Simulation summary

| crystal | symmetry | system | method | remark | result | experiment |
|---|---|---|---|---|---|---|
| monoclinic PtPd2NiSi4 | Pm | neutral Pd-on-Pt antisite (site 2 of 2), 32 atoms per supercell, pure elements as reference | vdW-DF2 | doubtful: it includes the strain energy of another functional's geometry | E_f 0.30 eV | - |
| cubic MgZn3O4 | Pm-3m | neutral O vacancy (next to 6 Zn), 32 atoms per supercell, pure elements as reference | r2SCAN | doubtful: it includes the strain energy of another functional's geometry | E_f 4.72 eV | - |
| Cd2HfGeO6 | R3 | - | PBE | - | average electron effective mass 0.27 mₑ | - |
| BiSbSe3 | - | neutral Sb-on-Se antisite (next to 3 Sb) in a sheet, biaxial strain ε_∥ = +1.5%, cell size 35 atoms | HSE06 | doubtful | total magnetization of the cell 1 μ_B | - |
| Ga4PAs2Sb | R3m | - | PET-MAD-S 1.6 (machine-learned potential) | - | ΔE_f -0.37 eV per atom | - |
| theta-Al2Cu | - | neutral N interstitial, 24-site supercell | r2SCAN | - | D(E) averaged from about 0.4 eV below to about 0.4 eV above E_F 0.293 states/eV per atom | - |
| monoclinic ZrTi3Si4 | Pm | neutral B interstitial, 32 atoms per supercell, pure elements as reference | r2SCAN | doubtful: it includes the strain energy of another functional's geometry | E_f 1.01 eV | - |
| monoclinic WMo2S3Se3 | Cm | freestanding sheet, layer count 1 | LDA | - | theoretical band gap E_g 1.69 eV | - |
| monoclinic Pt3TeS3Se2 | Cm | neutral S-on-Se antisite (site 1 of 2), 27 atoms per supercell, pure elements as reference | PET-MAD-S 1.6 (machine-learned potential) | doubtful: it includes the strain energy of another functional's geometry | E_f -0.07 eV | - |
| β-lithium aluminide | Fd-3m | (110)-oriented surface, 4.5 Å slab | PBE | - | theoretical band gap E_g 0.00 eV | bulk LiAl (NaTl type, Fd-3m): band gap = 0 eV (metallic, no gap) |
| trigonal AuCuSn2 | P-3m1 | - | PBEsol | - | compression modulus 93 GPa | - |
| tetragonal W2Mo | I4/mmm | (001)-oriented surface, 9.4 Å slab | PBEsol | - | work function Φ 4.26 eV | - |
| monoclinic GeSiN2O | Cm | (010)-oriented surface, 4.5 Å slab | PET-OMAD-S (machine-learned potential) | - | surface energy γ 2.08 J m-2 | - |
| TaMo4 | - | (0001) film, about 14 Å thick ({111} on the underlying cubic axes), with W for the outermost Mo | PBE | - | work function Φ 4.11 eV | - |
| hexagonal Mn3Co3As2P | P-6 | - | MACE-MPA-0 (machine-learned potential) | - | compression modulus 138 GPa | - |
| TiNb3C2N2 | P-6m2 | neutral C vacancy, 32-atom cell | PBE | - | D(E) averaged from about 0.4 eV below to about 0.4 eV above E_F 0.465 states/eV per atom | - |
| monoclinic CsSrBr2Cl | Pm | - | HSE06 | - | theoretical band gap E_g 5.67 eV | - |
| MoPAs | Cmc21 | (110) surface, 12.4 Å film | LDA | doubtful: it includes the strain energy of another functional's geometry | surface energy γ 2.10 J m-2 | - |
| tetragonal FePt4Co2Ni | P-4m2 | - | LDA | doubtful: it includes the strain energy of another functional's geometry | alloy formation enthalpy from the P-4m2 parent compounds FePt4Ni3 and FePt4Co3 0.296 meV per atom | - |
| rhombohedral RuIr | R-3m | (11-20)-oriented surface, 5.4 Å slab | PET-OMAD-S (machine-learned potential) | - | surface energy γ 3.29 J m-2 | - |
| B2 WMo | Pm-3m | (110) surface, 17.9 Å film | PBE | - | surface energy γ 3.04 J m-2 | - |
| monoclinic In2Ga2AlP5 | Cm | (010)-oriented surface, 7.9 Å slab | PBEsol | - | theoretical band gap E_g 1.23 eV | - |
| GeSi3 | Cmcm | - | HSE06@PBE | - | theoretical band gap E_g 1.06 eV | - |
| orthorhombic Ti2SiGe | Pmn21 | - | r2SCAN | - | lattice parameter a 3.677 Å; unit cell dimension b 6.611 Å; c-axis length 5.054 Å; density ρ 5.311 g/cm3; mean NN distance 2.518 Å; shortest interatomic distance 2.473 Å | - |
| tetragonal GaAl4As5 | I-4 | (100)-oriented surface, 9.0 Å slab | PBE | - | theoretical band gap E_g 0.55 eV | - |
| rhombohedral Al5P4As | R3m | neutral P vacancy (site 1 of 4), 30-site supercell | HSE06+D3(BJ) | - | theoretical electronic gap between occupied and empty levels 0.000 eV; maximum local spin moment 0.096 μ_B | - |
| trigonal PtNi2Cu2Al5 | P3m1 | (11-20)-oriented surface, 4.0 Å slab | PBE | - | D(E) averaged from about 0.2 eV below to about 0.2 eV above E_F 0.612 states/eV per atom | - |
| triclinic Hf2Ti4C3N3 | P1 | substitutional P on the C site (site 3 of 3), 1 out of 6 | r2SCAN | - | substitutional energy 1.47 eV | - |
| YSc4N5 | I4/mmm | neutral N vacancy (next to 5 Sc and 1 Y), 50-atom cell | r2SCAN | - | D(E) averaged from about 0.4 eV below to about 0.4 eV above E_F 0.103 states/eV per atom | - |
| hcp nickel | - | (0001)-oriented surface, 11.9 Å slab | PBE | - | work function Φ 5.15 eV | Ni (fcc, Fm-3m): work function = 5.15 eV |
| tetragonal HfZrTiGeO8 | I-4 | - | LDA | doubtful: it includes the strain energy of another functional's geometry | ΔE_f -3.31 eV per atom | - |
| orthorhombic HfAlN | Pmn21 | substitutional C on the N site, doped with 12.5% carbon | PBEsol | - | D(E) averaged from about 0.4 eV below to about 0.4 eV above E_F 0.202 states/eV per atom | - |